Computed values

NaLaAg10 (P6/mmm) / PBE / density of states within about 0.4 eV of the Fermi level 0.406 states/eV per atom
CoNi3Ge8 (P4/mmm), on the lattice of CoNi3Si8 / r2SCAN / density of states within about 0.4 eV of the Fermi level 0.225 states/eV per atom
Zr2Ni8AgGa (R3m), (0001) in-plane biaxial strain of -2% / PBE / density of states within about 0.4 eV of the Fermi level 0.753 states/eV per atom / energy relative to the unstrained cell 10.79 meV/atom / mean in-plane stress, positive in tension -6.622 GPa
ordered TiSi0.75Ge0.25 (Pmmm), +2% (010) biaxial strain, out-of-plane dimension fixed / PBEsol / density of states within about 0.4 eV of the Fermi level 0.622 states/eV per atom / mean in-plane stress, positive in tension 6.459 GPa
PdSe2 (Pa-3), (110) in-plane biaxial strain of +1.5% / PBEsol / density of states within about 0.4 eV of the Fermi level 0.580 states/eV per atom / energy relative to the unstrained cell 3.306 meV/atom / mean in-plane stress, positive in tension 1.744 GPa
HfNbGe2O8 (P-4m2) / optB88-vdW / density of states within about 0.4 eV of the Fermi level 0.174 states/eV per atom
TiTa5C6 (P-3m1) / PBEsol / density of states within about 0.4 eV of the Fermi level 0.307 states/eV per atom
B2 MnZn (Pm-3m), -1.2% biaxial strain in the (001) plane / PBE / density of states within about 0.4 eV of the Fermi level 0.612 states/eV per atom / largest spin moment on one atom 3.368 μB / energy relative to the unstrained cell 0.063 meV/atom / mean in-plane stress, positive in tension -0.002 GPa [expt.: unstrained Mn0.50Zn0.50 (alloy, β1, CsCl type, Pm-3m): ordered moment = 3.4 μB (for Mn, canted, total Mn moment, neutron diffraction)]
TiTaNiAl9 (Fmm2) / PBE / density of states within about 0.4 eV of the Fermi level 0.492 states/eV per atom
NbW2MoSe8 (Pmm2), -2% uniaxial strain along [001] / LDA (remark: doubtful: the average over energy may be far from the value at the Fermi level itself, and can even change the other way) / density of states within about 0.4 eV of the Fermi level 0.276 states/eV per atom
Na8InHg3Pb4 (P-6m2), +3% (0001) biaxial strain, out-of-plane dimension fixed / LDA / density of states within about 0.4 eV of the Fermi level 0.267 states/eV per atom / energy relative to the unstrained cell 11.90 meV/atom / mean in-plane stress, positive in tension 2.274 GPa
TiTaNbC3 (P-3m1), P-3m1 ordered phase, 33% dissimilar pairs / WC / density of states within about 0.4 eV of the Fermi level 0.315 states/eV per atom
Mn2AuZn (P4/mmm), -2.25% uniaxial strain along [001] / RPBE / density of states within about 0.4 eV of the Fermi level 0.644 states/eV per atom / largest spin moment on one atom 3.869 μB
MnVO4 (Pmn21), +6.75% shear strain between [100] and [001] / PBE / density of states within about 0.4 eV of the Fermi level 0.336 states/eV per atom / spin polarisation near the Fermi level 67.15 % / largest spin moment on one atom 2.463 μB / energy relative to the unstrained cell 7.650 meV/atom / shear stress 3.722 GPa
CaHfCo5Ni5 (Cmm2) / LDA / density of states within about 0.4 eV of the Fermi level 1.261 states/eV per atom / spin polarisation near the Fermi level -48.83 % / largest spin moment on one atom 1.453 μB
WTa3S3Se5 (Pm) / vdW-DF / density of states within about 0.4 eV of the Fermi level 0.506 states/eV per atom